First-principles data

| crystal | space group | system | method | result | measured |
|---|---|---|---|---|---|
| Ca4(O2)F6 | C2/m | - | HSE06 hybrid DFT | computed least direct gap 6.30 eV | - |
| ScGe3 | Pm-3m | (221) surface | r2SCAN meta-GGA | surface energy 0.5 J/m2 | - |
| Ta5W2Mo2B2 | Cmmm | (111) surface | r2SCAN meta-GGA | surface energy 3.1 J/m2 | - |
| Sc3BN | R-3m | - | r2SCAN meta-GGA | volume 15 Å³/atom | - |
| K10Cd4Si4O17 | R3c | - | HSE06 hybrid DFT | computed least direct gap 4.10 eV | - |
| wurtzite BeSe | - | - | HSE06 hybrid DFT | computed least direct gap 5.01 eV | BeSe (zincblende, F-43m): smallest direct gap = 5.5 eV (direct gap at zone centre) |
| ScAl3O6 | R3 | temperature: 300, grain: 20 | Boltzmann equation in r²SCAN | mean lattice thermal conductivity at 300 K by the Boltzmann equation in r2SCAN 15.00 W/(m K); lattice thermal conductivity in its worst direction at 300 K by the Boltzmann equation in r2SCAN 14.84 W/(m K); ratio of the best direction's lattice thermal conductivity to the worst's at 300 K by the Boltzmann equation in r2SCAN 1.02; mean width of the phonons, as a share of their frequency, at 300 K by the Boltzmann equation in r2SCAN 1.20 %; share of the lattice thermal conductivity that is tunnelling between modes at 300 K by the Boltzmann equation in r2SCAN 3.00 %; mean lattice thermal conductivity in r2SCAN at 300 K in grains of 20 nm 5.4 W/(m K) | - |
| GaN3 | P-43m | - | r²SCAN with independent particles and HSE06's gap, at long wavelengths | long-wave birefringence by independent particles 0.000; long-wave refractive index by independent particles 1.29 | - |